{"compound": "C54 TiSi2", "space_group": "Fddd", "method": "AM05", "density of states within about 0.4 eV of the Fermi level [states/eV per atom]": 0.356}
{"compound": "In3Se", "space_group": "R-3m", "system": "S substituting for Se, 1 in 7", "method": "r2SCAN", "density of states within about 0.4 eV of the Fermi level [states/eV per atom]": 0.366}
{"compound": "Ir2TaTi5", "space_group": "P-4m2", "system": "Ni-on-Ir substitution, 1 in 8", "method": "r²SCAN+rVV10", "density of states within about 0.4 eV of the Fermi level [states/eV per atom]": 1.090}
{"compound": "Ag3BiO4", "space_group": "P-43n", "method": "PBEsol", "density of states within about 0.4 eV of the Fermi level [states/eV per atom]": 0.416, "shear modulus (Hill average) [GPa]": 7.12, "Young's modulus (Hill average) [GPa]": 20.94, "highest zone-centre vibration of the computed cell [cm⁻¹]": 424.7, "Poisson's ratio (Hill average)": 0.471, "longitudinal speed of sound in a polycrystal [km/s]": 3.868}
{"compound": "Mo2TiWS8", "space_group": "Pmm2", "method": "GFN1-xTB (tight binding)", "remark": "doubtful: it relaxed to a cell whose proportions differ from the given one's by over 8%", "density of states within about 0.4 eV of the Fermi level [states/eV per atom]": 0.432}
{"compound": "Ti5Si3", "space_group": "I4/mcm", "system": "Sn-on-Si substitution (10-fold site), 1 in 12", "method": "r²SCAN+rVV10", "density of states within about 0.4 eV of the Fermi level [states/eV per atom]": 1.002}
{"compound": "Nb4BSi", "space_group": "P4/mcc", "method": "optB88-vdW", "density of states within about 0.4 eV of the Fermi level [states/eV per atom]": 0.517}
{"compound": "PtCo2Ti", "space_group": "P4/mmm", "method": "r²SCAN+rVV10", "density of states within about 0.4 eV of the Fermi level [states/eV per atom]": 0.764}